Calculated properties

r²SCAN predicts that Ca3Ni7B2 in R-3m (remark: may be too low, without LO-TO splitting) has a highest phonon frequency of 620 cm-1.
r²SCAN+U gives triclinic CaTi4O8 in P-1 a highest phonon frequency of 753 cm-1, a highest longitudinal phonon frequency at gamma of 752 cm-1, a mean phonon frequency of 377 cm-1, a Debye temperature of the mean phonon frequency of 723 K, a widest phonon gap of 0 cm-1 and a zero point energy of 70.1 meV/atom.
r²SCAN predicts that NaZnHP2O7 in P-1 has a highest phonon frequency of 2337 cm-1, a highest longitudinal phonon frequency at gamma of 2337 cm-1, a mean phonon frequency of 559 cm-1, a Debye temperature of the mean phonon frequency of 1073 K, a widest phonon gap of 779 cm-1 and a zero point energy of 104.0 meV/atom.
r²SCAN gives monoclinic BaCaP4O12 in P21/c a highest phonon frequency of 1328 cm-1, a highest longitudinal phonon frequency at gamma of 1328 cm-1, a mean phonon frequency of 506 cm-1, a Debye temperature of the mean phonon frequency of 971 K, a widest phonon gap of 124 cm-1 and a zero point energy of 94.2 meV/atom.
r²SCAN+U predicts that cubic Cr3B7O13Cl boracite has a highest phonon frequency of 1284 cm-1, a mean phonon frequency of 615 cm-1, a Debye temperature of the mean phonon frequency of 1180 K, a widest phonon gap of 12 cm-1, a zero point energy of 114.4 meV/atom and an isochoric specific heat at 298 K of 0.680 J/(g K).
r²SCAN+rVV10 predicts that Hg3Se2Cl2 in I213 has a highest phonon frequency of 224 cm-1, a highest longitudinal phonon frequency at gamma of 223 cm-1, a mean phonon frequency of 109 cm-1, a Debye temperature of the mean phonon frequency of 210 K, a widest phonon gap of 25 cm-1 and a zero point energy of 20.3 meV/atom.
r²SCAN+U predicts that monoclinic Sr3CoIrO6 in C2/c has a highest phonon frequency of 649 cm-1, a mean phonon frequency of 286 cm-1, a Debye temperature of the mean phonon frequency of 548 K, a widest phonon gap of 24 cm-1, a zero point energy of 53.1 meV/atom and an isochoric specific heat at 298 K of 0.374 J/(g K).
r²SCAN+U+rVV10 predicts that InCrCl6 in C2 has a highest phonon frequency of 367 cm-1, a highest longitudinal phonon frequency at gamma of 360 cm-1, a mean phonon frequency of 193 cm-1, a Debye temperature of the mean phonon frequency of 370 K, a widest phonon gap of 26 cm-1 and a zero point energy of 35.8 meV/atom.
r²SCAN+rVV10 predicts that monoclinic SnSe (tin selenide) in P21/m has a highest phonon frequency of 186 cm-1, a highest longitudinal phonon frequency at gamma of 184 cm-1, a mean phonon frequency of 101 cm-1, a Debye temperature of the mean phonon frequency of 194 K, a widest phonon gap of 0 cm-1 and a zero point energy of 18.8 meV/atom. When SnSe (orthorhombic distorted rock salt, Pnma) is measured, the Debye temperature is 188 K (300 K).
r²SCAN+rVV10 predicts that rhombohedral CsCeS2 in R-3m has a highest phonon frequency of 275 cm-1, a highest longitudinal phonon frequency at gamma of 275 cm-1, a mean phonon frequency of 141 cm-1, a Debye temperature of the mean phonon frequency of 271 K, a widest phonon gap of 29 cm-1 and a zero point energy of 26.3 meV/atom.
r²SCAN gives Y2Ru2O7 in Fd-3m (remark: may be too low, without LO-TO splitting) a highest phonon frequency of 714 cm-1.
r²SCAN+rVV10 predicts that monoclinic Ba3Al2P4 in C2/c has a highest phonon frequency of 416 cm-1, a highest longitudinal phonon frequency at gamma of 416 cm-1, a mean phonon frequency of 196 cm-1, a Debye temperature of the mean phonon frequency of 376 K, a widest phonon gap of 15 cm-1 and a zero point energy of 36.5 meV/atom.
r²SCAN gives orthorhombic Na2Mg2RuH8 in Pbam a highest phonon frequency of 1929 cm-1, a mean phonon frequency of 703 cm-1, a Debye temperature of the mean phonon frequency of 1348 K, a widest phonon gap of 301 cm-1, a zero point energy of 130.7 meV/atom and an isochoric specific heat at 298 K of 0.859 J/(g K).
r²SCAN+U gives triclinic NiGa(BO3)2 in P-1 (remark: may be too low, without LO-TO splitting) a highest phonon frequency of 1338 cm-1.
r²SCAN+rVV10 gives rhombohedral Sr3Bi2Se6 in R-3m a highest phonon frequency of 214 cm-1, a highest longitudinal phonon frequency at gamma of 214 cm-1, a mean phonon frequency of 112 cm-1, a Debye temperature of the mean phonon frequency of 216 K, a widest phonon gap of 0 cm-1 and a zero point energy of 20.9 meV/atom.
r²SCAN+U gives monoclinic Mn2Ge3O8 in C2/m a highest phonon frequency of 751 cm-1, a highest longitudinal phonon frequency at gamma of 735 cm-1, a mean phonon frequency of 397 cm-1, a Debye temperature of the mean phonon frequency of 761 K, a widest phonon gap of 0 cm-1 and a zero point energy of 73.8 meV/atom.
r²SCAN gives monoclinic DySCl in P21/c a highest phonon frequency of 352 cm-1, a highest longitudinal phonon frequency at gamma of 352 cm-1, a mean phonon frequency of 173 cm-1, a Debye temperature of the mean phonon frequency of 332 K, a widest phonon gap of 0 cm-1 and a zero point energy of 32.2 meV/atom.
r²SCAN predicts that tetragonal Ag4CuF5 in I4/m (remark: has imaginary modes; may be too low, without LO-TO splitting) has a highest phonon frequency of 620 cm-1.
r²SCAN predicts that hexagonal Ag2HfF6 in P-62m has a highest phonon frequency of 511 cm-1, a mean phonon frequency of 242 cm-1, a Debye temperature of the mean phonon frequency of 465 K, a widest phonon gap of 28 cm-1, a zero point energy of 45.1 meV/atom and an isochoric specific heat at 298 K of 0.384 J/(g K).
r²SCAN+rVV10 predicts that orthorhombic LiSrSb in Pnma has a highest phonon frequency of 351 cm-1, a highest longitudinal phonon frequency at gamma of 349 cm-1, a mean phonon frequency of 165 cm-1, a Debye temperature of the mean phonon frequency of 316 K, a widest phonon gap of 73 cm-1 and a zero point energy of 30.6 meV/atom.
r²SCAN+U predicts that orthorhombic Ca2BiMnO6 in Cmc21 has a highest phonon frequency of 839 cm-1, a highest longitudinal phonon frequency at gamma of 838 cm-1, a mean phonon frequency of 329 cm-1, a Debye temperature of the mean phonon frequency of 632 K, a widest phonon gap of 160 cm-1 and a zero point energy of 61.3 meV/atom.
r²SCAN gives KHo(CO3)2 in C2/c a highest phonon frequency of 1660 cm-1, a highest longitudinal phonon frequency at gamma of 1660 cm-1, a mean phonon frequency of 529 cm-1, a Debye temperature of the mean phonon frequency of 1015 K, a widest phonon gap of 289 cm-1 and a zero point energy of 98.4 meV/atom.
r²SCAN gives tetragonal Ba3Cu2O4F2 in I4/mmm (remark: may be too low, without LO-TO splitting) a highest phonon frequency of 507 cm-1.
r²SCAN gives rhombohedral Mg3TeO6 (magnesium orthotellurate) in R3 a highest phonon frequency of 771 cm-1, a highest longitudinal phonon frequency at gamma of 771 cm-1, a mean phonon frequency of 411 cm-1, a Debye temperature of the mean phonon frequency of 789 K, a widest phonon gap of 27 cm-1 and a zero point energy of 76.5 meV/atom. In experiments on Mg3TeO6 (R-3), the Debye temperature is 320 K.
r²SCAN predicts that tetragonal Ba2AuScO4 in P4/mmm has a highest phonon frequency of 735 cm-1, a highest longitudinal phonon frequency at gamma of 681 cm-1, a mean phonon frequency of 252 cm-1, a Debye temperature of the mean phonon frequency of 483 K, a widest phonon gap of 42 cm-1 and a zero point energy of 46.9 meV/atom.
r²SCAN+U gives orthorhombic NiCoGeO4 in Imma a highest phonon frequency of 769 cm-1, a highest longitudinal phonon frequency at gamma of 753 cm-1, a mean phonon frequency of 377 cm-1, a Debye temperature of the mean phonon frequency of 724 K, a widest phonon gap of 139 cm-1 and a zero point energy of 70.1 meV/atom.
r²SCAN+rVV10 gives orthorhombic Ba6As3O in Cmc21 (remark: may be too low, without LO-TO splitting) a highest phonon frequency of 313 cm-1.
r²SCAN+U gives VMoO5 in Cm a highest phonon frequency of 1000 cm-1, a highest longitudinal phonon frequency at gamma of 998 cm-1, a mean phonon frequency of 405 cm-1, a Debye temperature of the mean phonon frequency of 776 K, a widest phonon gap of 69 cm-1 and a zero point energy of 75.2 meV/atom.
r²SCAN predicts that trigonal Rb3V5O14 in P31m has a highest phonon frequency of 1056 cm-1, a highest longitudinal phonon frequency at gamma of 1055 cm-1, a mean phonon frequency of 367 cm-1, a Debye temperature of the mean phonon frequency of 705 K, a widest phonon gap of 115 cm-1 and a zero point energy of 68.3 meV/atom.
r²SCAN gives triclinic IrP2O7 in P-1 a highest phonon frequency of 1218 cm-1, a highest longitudinal phonon frequency at gamma of 1211 cm-1, a mean phonon frequency of 522 cm-1, a Debye temperature of the mean phonon frequency of 1002 K, a widest phonon gap of 125 cm-1 and a zero point energy of 97.1 meV/atom.
r²SCAN+rVV10 predicts that orthorhombic CsYZnSe3 in Cmcm has a highest phonon frequency of 250 cm-1, a highest longitudinal phonon frequency at gamma of 250 cm-1, a mean phonon frequency of 126 cm-1, a Debye temperature of the mean phonon frequency of 241 K, a widest phonon gap of 0 cm-1 and a zero point energy of 23.4 meV/atom.
r²SCAN+U predicts that trigonal Ba3Ta2MoO9 in P-3m1 (remark: may be too low, without LO-TO splitting) has a highest phonon frequency of 768 cm-1.